With r2SCAN+rVV10, we obtain for the reaction MoO2Cl2 → MoO2Cl* + Cl* at a full inhibitor layer of butanethiol (bound by BuSH → C4H9* + S* + ½ H2; 2.7 per nm²) on bare W(110) surface (supercell area of 1.48 nm²) (remark: not checked against measurements; the inhibitors move aside, over an unknown barrier; the top may be a constrained point on the way into the layer) an energy of the transition state with respect to the separated reactants of -0.17 eV.
Calculations on the reaction [C2H3O2]* + HfCl4 → Cl* + [C2H3O2]HfCl3* at a full inhibitor layer of acetic acid (bound by AcOH → C2H3O2* + ½ H2; 6.8 per nm²), less one molecule per cell, on bare Co(0001) surface (supercell area of 1.47 nm²) with rev-vdW-DF2//r2SCAN+rVV10 (remark: not checked against measurements; from a constrained structure, not a true saddle) yield an energy of the transition state with respect to the separated reactants of -1.82 eV and an activation energy from the adsorbed state of 0.36 eV.
With r2SCAN+rVV10, we obtain for the reaction C2H3O2* + H2O → AcOH + OH* at a full inhibitor layer of acetic acid (bound by AcOH → C2H3O2* + ½ H2; 7.6 per nm²) on bare Ru(0001) surface (supercell area of 1.57 nm²) (remark: this method missed its lab check on layers' densities and losses) an energy of the transition state with respect to the separated reactants of 0.61 eV, a ΔE$_{rxn}$ (separated reactants → adsorbed products) of 0.48 eV, a net reaction energy with reactants and products at infinite separation of 1.57 eV and a byproduct desorption energy, E$_{des}$ of 1.09 eV.
Calculations on the reaction Si-H + H2 → Si-H + H2 of one molecule with one Si-H bond in hydrogenated amorphous silicon nitride (SiN:H) with 20% H (modelled as Si44N62H26) (mean over 3 typical bonds) with r2SCAN on r2SCAN+rVV10 geometries (remark: barely checked against measurements; the glass is a bond-switching model; probably about 0.2 eV too low, to judge by coupled cluster on molecules; at some sites a higher saddle may lie on the way) yield a saddle-point energy (isolated molecule + pristine glass taken as zero) of 2.72 eV and a barrier to reaction from the molecule's energetically most favourable state beside the bond of 2.46 eV.
Calculations on the reaction RuO4 → RuO4* (in which the surface's Si-N bond parts) at a full inhibitor layer of benzenethiol (bound by PhSH + NH2* → C6H5S* + NH3; 3.4 per nm²), less one molecule per cell, on amorphous Si3N4 with 4.3 NH2 and 4.3 NH per nm² (1.16 nm² cell) with r2SCAN+rVV10 (remark: not checked against measurements; a higher saddle may lie on the way; from a constrained structure, not a true saddle; its edge-sharing tetrahedra may be unusually reactive; one patch of a glass that a learned potential made; the slab has a lower form) yield an energy of the transition state with respect to the separated reactants of 2.05 eV, an activation energy from the adsorbed state of 2.63 eV and a shift of the transition-state energy by the inhibitor, inhibited less uninhibited surface, each at its best site of 1.65 eV.
Calculations on the reaction [C2H3O2]* + MoOF4 → F* + [C2H3O2]MoOF3 at a full inhibitor layer of acetic acid (bound by AcOH + OH* → C2H3O2* + H2O; 3.4 per nm²), less one molecule per cell, on amorphous SiO$_2$ with 4.1 OH/nm² (supercell area of 1.45 nm²) with r2SCAN+rVV10 (remark: not checked against measurements; from a constrained structure, not a true saddle; one patch of a glass that a learned potential made; the slab has a lower form) yield an energy of the transition state with respect to the separated reactants of -0.54 eV and an activation energy from the adsorbed state of 0.55 eV.
With rev-vdW-DF2//r2SCAN+rVV10, we obtain for the reaction O-H* + MoO2Cl2 → O-MoO2Cl* + HCl at a full inhibitor layer of butylphosphonic acid (bound by BuPO3H2 + OH* → PC4H10O3* + H2O; 4.7 per nm²), less one molecule per cell, on amorphous Ta$_2$O$_5$ with 4.7 OH/nm² (supercell area of 1.27 nm²) (remark: not checked against measurements; one patch of a glass that a learned potential made; the reference layer relaxed to a lower form; the slab has a lower form) an energy of the transition state with respect to the separated reactants of 0.95 eV, an activation energy from the adsorbed state of 1.94 eV, a shift of the transition-state energy by the inhibitor, inhibited less uninhibited surface, each at its best site of 2.08 eV, a ΔE$_{rxn}$ (separated reactants → adsorbed products) of 0.11 eV and a net reaction energy with reactants and products at infinite separation of 0.27 eV.
Calculations on the reaction [C2H5O]* + Mo(PhEt)2 → [C2H5O]Mo(PhEt)* + PhEt (Mo(PhEt)2 = bis(ethylbenzene)molybdenum) at a full inhibitor layer of ethanol (bound by EtOH + OH* → C2H5O* + H2O; 5.4 per nm²), less one molecule per cell, on amorphous Al$_2$O$_3$ with 7.2 OH/nm² (supercell area of 1.11 nm²) with r2SCAN+rVV10 (remark: not checked against measurements; from a constrained structure, not a true saddle; one patch of a glass that a learned potential made; the slab has a lower form; the top may be a constrained point on the way into the layer) yield an energy of the transition state with respect to the separated reactants of 2.11 eV.
Calculations on the reaction O-H* + Hf(MeCp)2Me2 → O-Hf(MeCp)2Me* + CH4 (Hf(MeCp)2Me2 = dimethylbis(methylcyclopentadienyl)hafnium) on amorphous HfO$_2$ with 6.7 OH/nm² (supercell area of 1.19 nm²) with ωB97M-V//r2SCAN+rVV10 (remark: r2SCAN+rVV10 missed its lab check on barriers; a higher saddle may lie on the way; an approximate top, which may be no true saddle; one patch of a glass that a learned potential made) yield an energy of the transition state with respect to the separated reactants of -0.43 eV.
With r2SCAN on r2SCAN+rVV10 geometries, we obtain for the reaction Si-N + H2 → Si-H + H-N of one molecule with one Si-N bond in SiBCN glass (H atomic fraction 8%, model stoichiometry Si$_{28}$B$_{24}$N$_{54}$C$_8$H$_{10}$) (attack at the Si of one SiN4 unit, on a typical 1.75 Å bond whose leaving N is linked to 1 B and 2 Si at 109° and 129° to it) (remark: barely checked against measurements; the glass is a bond-switching model; this glass's gap and easiest reactions may be those of defects; probably about 0.2 eV too low, to judge by coupled cluster on molecules; the attacked bond doesn't fully break) a saddle-point energy (isolated molecule + pristine glass taken as zero) of 3.09 eV and a barrier to reaction from the molecule's energetically most favourable state beside the bond of 2.64 eV.
With r2SCAN on r2SCAN+rVV10 geometries, we obtain for the reaction S-S + HF → S-F + H-S of one molecule with one S-S bond in non-crystalline GeS$_2$ (at one 2.05 Å bond picked for a low transition state and as typical, with the attacked S bonded to 1 S and 1 Ge, and the leaving S to 1 S and 1 Ge at an angle of 100° to the bond) (remark: barely checked against measurements; a learned potential made the glass; other bonds change too; probably about 0.2 eV too low, to judge by coupled cluster on molecules; the highest of 2 saddles; a higher saddle may lie on the way) a saddle-point energy (isolated molecule + pristine glass taken as zero) of 2.18 eV and a barrier to reaction from the molecule's energetically most favourable state beside the bond of 2.43 eV.
Calculations on the reaction [C4H9S]* + HfCl4 → Cl* + [C4H9S]HfCl3 at a full inhibitor layer of butanethiol (bound by BuSH + OH* → C4H9S* + H2O; 5.6 per nm²), less one molecule per cell, on model native oxide of Cu: Cu$_2$O(100), bridging OH coverage 5.6 per nm² (supercell area of 1.43 nm²) with r2SCAN+rVV10 (remark: not checked against measurements; from a constrained structure, not a true saddle; the true top may be higher) yield an energy of the transition state with respect to the separated reactants of 1.60 eV and an activation energy from the adsorbed state of 2.01 eV.
With optB88-vdW//r2SCAN+rVV10, we obtain for the reaction O-[C4H12NSi]* + Zr(NMe2)4 → O-Zr(NMe2)3* + [C4H12NSi]NMe2* (Zr(NMe2)4 = tetrakis(dimethylamido)zirconium) at a full inhibitor layer of bis(dimethylamino)dimethylsilane (bound by SiMe2(NMe2)2 + H* → SiC4H12N* + C2H7N; 2.3 per nm²) on hydroxylated monoclinic ZrO$_2$($\bar{1}$11) facet bearing 4.5 bridging OH groups per square nanometer (supercell area of 1.33 nm²) (remark: not checked against measurements; from a constrained structure, not a true saddle; the reference layer relaxed to a lower form) an energy of the transition state with respect to the separated reactants of 3.15 eV and an activation energy from the adsorbed state of 3.96 eV.
With r2SCAN+rVV10, we obtain for the reaction HfCp(NMe2)3 → Hf(C5H5)(NMe2)2* + NMe2* (HfCp(NMe2)3 = (cyclopentadienyl)tris(dimethylamido)hafnium) at a full inhibitor layer of 1,2,4-triazole (bound by triazole → C2H2N3* + ½ H2; 5.4 per nm²) on bare Cu(111) (1.48 nm² cell) (remark: not checked against measurements; a lower path may exist; an unconfirmed saddle; the inhibitors move aside, over an unknown barrier) an energy of the transition state with respect to the separated reactants of 1.05 eV, an activation energy from the adsorbed state of 2.37 eV and a shift of the transition-state energy by the inhibitor, inhibited less uninhibited surface, each at its best site of 1.82 eV.
Calculations on the reaction Si-H + H2 → Si-H + H2 of one molecule with one Si-H bond in hydrogenated amorphous silicon-carbon alloy (a-SiC:H) with 42 at.% H (model composition Si$_{40}$C$_{44}$H$_{60}$) (one site selected for low TS energy, d(Si–H) = 1.49 Å, attacked Si with 1 H and 3 C neighbors, leaving H with 1 Si) with rev-vdW-DF2 on r2SCAN+rVV10 geometries (remark: barely checked against measurements; the glass is a bond-switching model; other bonds change too; probably about 0.2 eV too low, to judge by coupled cluster on molecules) yield a saddle-point energy (isolated molecule + pristine glass taken as zero) of 2.26 eV and a barrier to reaction from the molecule's energetically most favourable state beside the bond of 2.27 eV.
Calculations on the reaction Si-N + H2O → Si-OH + H-N of one molecule with one Si-N bond in silicon-rich a-SiN:H ([H] = 13 at.%, cell composition Si$_{52}$N$_{56}$H$_{16}$) (at one 1.73 Å bond picked as typical, with the attacked Si bonded to 1 H, 2 N and 1 Si, and the leaving N to 3 Si at angles of 108° and 127° to the bond) with r2SCAN on r2SCAN+rVV10 geometries (remark: barely checked against measurements; the glass is a bond-switching model; probably about 0.2 eV too low, to judge by coupled cluster on molecules; the attacked bond doesn't fully break) yield a saddle-point energy (isolated molecule + pristine glass taken as zero) of 1.53 eV.
With rev-vdW-DF2//r2SCAN+rVV10, we obtain for the reaction [C2H5O]* + MoOCl4 → Cl* + [C2H5O]MoOCl3 at a full inhibitor layer of ethanol (bound by EtOH → C2H5O* + ½ H2; 6.7 per nm²) on bare TiN(100) (1.78 nm² cell) (remark: not checked against measurements; from a constrained structure, not a true saddle) an energy of the transition state with respect to the separated reactants of 0.87 eV.
With r2SCAN+rVV10, we obtain for the reaction Ru(tmm)(CO)3 → Ru(tmm)(CO)2* + CO (Ru(tmm)(CO)3 = tricarbonyl(trimethylenemethane)ruthenium) on model Ru native oxide: disordered RuO$_2$ overlayer on Ru(0001), 3.8 OH per nm² (supercell area of 1.57 nm²) (remark: this method missed its lab check on barriers; one patch of a glass that a learned potential made; other bonds change too) an energy of the transition state with respect to the separated reactants of 0.32 eV.
With rev-vdW-DF2 on r2SCAN+rVV10 geometries, we obtain for the reaction Al-N + H2 → Al-H + H-N of one molecule with one Al-N bond in amorphous AlN (lowest found in a search over such bonds) (remark: barely checked against measurements; a learned potential made the glass; probably about 0.2 eV too low, to judge by coupled cluster on molecules; the search is unsure in glasses with a metal; the molecule may have easier ways to react) a saddle-point energy (isolated molecule + pristine glass taken as zero) of 0.84 eV.
With r2SCAN+rVV10, we obtain for the reaction Si-N + H2 → Si-H + H-N of one molecule with one Si-N bond in amorphous SiCN:H dielectric whose H atomic fraction is 39% (represented by Si$_{36}$N$_{22}$C$_{28}$H$_{54}$) (one representative 1.77 Å bond, attacked Si coordinated by 1 N and 3 C, leaving N by 3 Si at 113° and 119° to that bond) (remark: barely checked against measurements; the glass is a bond-switching model; probably about 0.2 eV too low, to judge by coupled cluster on molecules; the highest of 2 saddles) a saddle-point energy (isolated molecule + pristine glass taken as zero) of 2.63 eV and a barrier to reaction from the molecule's energetically most favourable state beside the bond of 2.72 eV.
Calculations on the reaction Si-C + H2O → Si-OH + H-C of one molecule with one Si-C bond in Si$_{32}$C$_{16}$O$_{48}$H$_{32}$ supercell representing OSG (SiCOH) with one CH$_2$ bridge per three oxygen bridges (one bond chosen as representative, 1.87 Å long, coordination 2 O + 2 C at the attacked Si and 2 H + 2 Si at the leaving C, angles to the bond at that C 108°, 108°, 120°) with r2SCAN on r2SCAN+rVV10 geometries (remark: barely checked against measurements; the glass is a bond-switching model; probably about 0.2 eV too low, to judge by coupled cluster on molecules) yield a saddle-point energy (isolated molecule + pristine glass taken as zero) of 2.01 eV and a barrier to reaction from the molecule's energetically most favourable state beside the bond of 2.28 eV.
Calculations on the reaction Mo(CO)6 → Mo(CO)5* + CO* at a full inhibitor layer of 1-hexyne (bound by BuCCH → C6H9* + ½ H2; 5.9 per nm²) on bare Mo(110) surface (supercell area of 1.54 nm²) with optB88-vdW//r2SCAN+rVV10 (remark: not checked against measurements; from a constrained structure, not a true saddle) yield an energy of the transition state with respect to the separated reactants of 5.18 eV, an activation energy from the adsorbed state of 5.64 eV and a shift of the transition-state energy by the inhibitor, inhibited less uninhibited surface, each at its best site of 9.50 eV.